Computed values

[DFT-r2SCAN] L12 Al₃Sc Σ5 (210)[001] symmetric tilt boundary with Si replacing Al, 2.68 solute atoms/nm²: shortest Si-Al distance = 2.52 Å, shortest Si-Sc distance = 2.81 Å, expansion normal to the boundary, relative to the clean one = -0.12 Å
[DFT-r2SCAN] Si impurity in a Σ3 [11̄0](112) symmetric tilt boundary of FCC Al, substitutional at Al site, 2.56 solute atoms/nm² (remark: the solute changed the boundary's structure): shortest Si-Al distance = 2.64 Å, expansion normal to the boundary, relative to the clean one = -0.25 Å